First-principles data

Q: What does r2SCAN give for tetragonal MgCd2SSe2 (#119)?
A: The ΔEf is -1.01 eV atom⁻¹.

Task: estimate the LDA result for TaNbTiN3 (P-62m) (remark: doubtful: it includes the strain energy of another functional's geometry).
Answer: ΔEf -1.70 eV atom⁻¹

Q: What does PBEsol give for Ta3SnS6 (P63/mcm) (remark: doubtful: it includes the strain energy of another functional's geometry)?
A: The ΔEf is -1.11 eV atom⁻¹.

Q: What does PBE+U give for monoclinic NiGdSi3 (#10)?
A: The ΔEf is -0.67 eV atom⁻¹.

Task: estimate the PET-OMAD-S (machine-learned potential) result for cubic Hg3Na (#221).
Answer: ΔEf -0.21 eV atom⁻¹

Task: estimate the PET-OMat-S (machine-learned potential) result for monoclinic ordered Ta0.4Nb0.6As (#12).
Answer: ΔEf -0.21 eV atom⁻¹

Q: What does LDA give for trigonal Hf2N2S (#164) (remark: doubtful: it includes the strain energy of another functional's geometry)?
A: The ΔEf is -2.03 eV atom⁻¹.

Q: What does PBE+U give for monoclinic Cr3Bi2SbO9 (#12)?
A: The ΔEf is -1.98 eV atom⁻¹.

Task: estimate the PBEsol result for trigonal AlIn2P3 (#156).
Answer: ΔEf -0.31 eV atom⁻¹

Task: estimate the LDA result for hexagonal MoTiS4 (#187).
Answer: ΔEf -1.24 eV atom⁻¹

Q: What does MACE-MPA-0 (machine-learned potential) give for monoclinic VInSe4 (#14)?
A: The ΔEf is -0.41 eV atom⁻¹.

Q: What does revPBE+D3(BJ) give for trigonal Zn5CaO6 (#156)?
A: The ΔEf is -1.55 eV atom⁻¹.

Q: What does r2SCAN give for monoclinic ordered PdNiGe0.5Si1.5 (#6) (remark: doubtful: it includes the strain energy of another functional's geometry)?
A: The ΔEf is -0.43 eV atom⁻¹.

Q: What does LDA give for orthorhombic KGe3P3 (#26)?
A: The ΔEf is -0.20 eV atom⁻¹.

Q: What does PBEsol give for Mg2Zn3O5 (Imm2)?
A: The ΔEf is -1.97 eV atom⁻¹.

Task: estimate the PET-MAD-S 1.6 (machine-learned potential) result for hexagonal ordered Ta0.5Nb0.5P (#187).
Answer: ΔEf -1.07 eV atom⁻¹

Task: estimate the PET-OMat-S (machine-learned potential) result for trigonal In2Ni (#164).
Answer: ΔEf 0.07 eV atom⁻¹

Task: estimate the PBE result for TaPt3S6Se2 (P2/m) (remark: doubtful: it includes the strain energy of another functional's geometry).
Answer: ΔEf -0.45 eV atom⁻¹

Q: What does r2SCAN give for monoclinic PtGe4STe4 (#8) (remark: doubtful: it includes the strain energy of another functional's geometry)?
A: The ΔEf is -0.03 eV atom⁻¹.

Q: What does PBEsol give for Ni3Cu3Sn2 (Amm2)?
A: The ΔEf is -0.13 eV atom⁻¹.

Q: What does optB88-vdW give for hexagonal B2NSb (#187)?
A: The ΔEf is 1.51 eV atom⁻¹.

Task: estimate the LDA result for Hf4S3SeTe4 (P3m1).
Answer: ΔEf -1.20 eV atom⁻¹

Q: What does MS2 give for rhombohedral TaTiC (#160) (remark: doubtful: it includes the strain energy of another functional's geometry)?
A: The ΔEf is -0.56 eV atom⁻¹.

Q: What does PBEsol give for trigonal Nb2Hf4CN5 (#164)?
A: The ΔEf is -1.56 eV atom⁻¹.

Task: estimate the PET-OMAD-S (machine-learned potential) result for RuPt2Te6 (C2/m).
Answer: ΔEf -0.29 eV atom⁻¹

Task: estimate the WC result for Cd3S2Se (P-3m1) (remark: doubtful: it includes the strain energy of another functional's geometry).
Answer: ΔEf -0.50 eV atom⁻¹

Q: What does PBE give for orthorhombic ReWSn2S8 (#25) (remark: doubtful: it includes the strain energy of another functional's geometry)?
A: The ΔEf is -0.22 eV atom⁻¹.

Q: What does PBEsol give for a two-dimensional crystal of SnSe2?
A: The ΔEf is -0.34 eV atom⁻¹.

Q: What does SCAN give for rhombohedral HfSiC2 (#160) (remark: doubtful: it includes the strain energy of another functional's geometry)?
A: The ΔEf is -0.15 eV atom⁻¹.

Task: estimate the MACE-MPA-0 (machine-learned potential) result for orthorhombic ordered Mg0.5Zn0.5O (#38).
Answer: ΔEf -2.14 eV atom⁻¹

Task: estimate the PBEsol result for tetragonal AlCoRuNb (#99).
Answer: ΔEf -0.43 eV atom⁻¹

Q: What does PBEsol give for monoclinic Cr2CuS2Te2 (#8)?
A: The ΔEf is -0.37 eV atom⁻¹.